Calculated properties

Q: What does DFT-PBEsol give for a tin-for-indium substitution (SnIn) in InGa2AsSb2 (I-4m2) (1 out of 5)?
A: The calculated HOMO-LUMO energy gap ΔEHL is 0.000 eV.

Task: estimate the WC result for a neutral missing arsenic atom (VAs) (site 2 of 3) in In3Ga3PAs5 (Pmm2) (simulation box of 24 atoms).
Answer: calculated HOMO-LUMO energy gap ΔEHL 0.000 eV

Task: estimate the vdW-DF-cx result for a lead-for-bismuth substitution (PbBi) in half-Heusler YNiBi (1 out of 8).
Answer: calculated HOMO-LUMO energy gap ΔEHL 0.000 eV

Q: What does RPBE give for a neutral missing tellurium atom (VTe) (6-fold site) in a sheet of Sb2Te3 (biaxial strain ε∥ = -2%, cell size 45 atoms)?
A: The calculated HOMO-LUMO energy gap ΔEHL is 0.000 eV.

Q: What does DFT-r2SCAN give for a selenium-for-phosphorus substitution (SeP) in In3PAs2 (Pmm2) (1 out of 4)?
A: The calculated HOMO-LUMO energy gap ΔEHL is 0.000 eV.

Q: What does DFT-PBE give for an arsenic-for-tellurium substitution (AsTe) in WMoS3Te (P3m1) (1 out of 4)?
A: The calculated HOMO-LUMO energy gap ΔEHL is 0.000 eV.

Q: What does GFN1-xTB (tight binding) give for Ge5Si5C2 (Pm) (remark: doubtful: it relaxed to a cell whose proportions differ from the given one's by over 8%)?
A: The calculated HOMO-LUMO energy gap ΔEHL is 0.000 eV.

Task: estimate the DFT-r2SCAN result for a fluorine-for-oxygen substitution (FO) (site 2 of 3) in MnAlO3 (P-1) (1 out of 18).
Answer: calculated HOMO-LUMO energy gap ΔEHL 0.609 eV

Task: estimate the DFT (LDA) result for Ge substituting for As (site 1 of 4) in In5PAs4 (R3m) (6.25% Ge).
Answer: calculated HOMO-LUMO energy gap ΔEHL 0.000 eV

Task: estimate the rSCAN result for a neutral missing phosphorus atom (VP) in CuPt-ordered Ga2PAs (simulation box of 28 atoms).
Answer: calculated HOMO-LUMO energy gap ΔEHL 0.000 eV

Task: estimate the DFT-r2SCAN result for a phosphorus-for-sulfur substitution (PS) (next to 2 Sn and 1 Zr) in ZrSnS4 (P2/m) (12.5% P doping).
Answer: calculated HOMO-LUMO energy gap ΔEHL 0.000 eV

Task: estimate the PBE0 result for a bismuth-for-tellurium substitution (BiTe) in CdTe (1 out of 16) (remark: doubtful: the step to a band edge, which was taken from another method's bands, may not hold here).
Answer: calculated HOMO-LUMO energy gap ΔEHL 0.715 eV

Q: What does DFT-PBEsol give for an aluminum-for-zinc substitution (AlZn) (site 3 of 3) in Zn3In2O6 (R3m) (16.7% Al doping)?
A: The calculated HOMO-LUMO energy gap ΔEHL is 0.000 eV.

Task: estimate the DFT-PBE result for Mg3Sb2 (P-3m1).
Answer: calculated HOMO-LUMO energy gap ΔEHL 0.077 eV

Q: What does DFT-PBE give for neutral interstitial lithium (Li_i) in GaSb (simulation box of 32 atoms)?
A: The calculated HOMO-LUMO energy gap ΔEHL is 0.000 eV.

Task: estimate the DFT-r2SCAN result for In substituting for Ge (site 1 of 2) in 4H-Ge (P63/mmc) (3.12% In).
Answer: calculated HOMO-LUMO energy gap ΔEHL 0.000 eV